First-principles data

We ran BEEF-vdW on Sc4GaC2Pb (P-6m2) and found that its heat of formation is -0.60 eV atom⁻¹.